First-principles data

With HSE, we obtain for MnCo2Al4 (R-3m, No. 166) (remark: not the ground state) a D(E) averaged from about 0.2 eV below to about 0.2 eV above E_F of 0.278 states/eV per atom, a spin polarization P close to the Fermi level of -28.35 %, a Hill shear modulus of 84.14 GPa, a Young's modulus (Voigt–Reuss–Hill average) of 209.5 GPa, a stiffness matrix element C11 of 267.3 GPa and a stiffness matrix element C12 of 91.04 GPa.

Calculations on zinc-blende copper(II) oxide (+1.2% uniaxial strain along [110]) with r²SCAN yield a softest optical mode frequency at q = 0 (negative if unstable) of 316.4 cm^-1.